| crystal | symmetry | case | theory | result |
|---|---|---|---|---|
| trigonal Ag4ClI3 | P3m1, No. 156 | +1.5% shear strain between [1-100] and [0001] | PET-MAD-S 1.6+D3(BJ) (machine-learned potential) | energy relative to the unstrained cell 0.064 meV/atom; shear stress 0.062 GPa |
| monoclinic In3BN4 | Pm, No. 6 | - | PBE0 | calculated band gap 1.79 eV |